H/Si(001)-(2×1), reaction GeH2(g) + H* → GeH3* (insertion in a surface bond) at a surface Si atom, slab model with a 2.36 nm² lateral cell by ωB97M-V//r²SCAN+rVV10 with a CCSD(T) cluster correction (remark: not checked against measurements) -> adsorption energy of the reactant before it reacts (negative values mean binding) -0.87 eV, energy of reaction, from isolated reactants to product -2.10 eV
bare, siloxane-bridged (0001) surface of α-quartz SiO2, reaction H2O → OH* + H* (dissociative adsorption), simulation box cross-sectional area: 1.44 nm2 by HSE06-D3(BJ)//r²SCAN+rVV10 with a ωB97M-V cluster correction (remark: not checked against measurements) -> ΔE_ads of the pre-reaction complex (negative when bound) -0.18 eV